First-principles data

Sn2CGe (R3m); DFT (PBE); energy of formation 0.65 eV/atom
SnSiGe<sub>2</sub> (P3m1, trigonal), P3m1 atomic arrangement with 17% mixed pairs; DFT (PBE); energy of formation 0.09 eV/atom
MgYLuO<sub>4</sub> (I4mm, tetragonal); DFT (PBEsol); energy of formation -3.21 eV/atom
In<sub>2</sub>O<sub>2</sub>Te (I4/mmm, tetragonal); SevenNet-l3i5 (machine-learned potential); energy of formation -0.97 eV/atom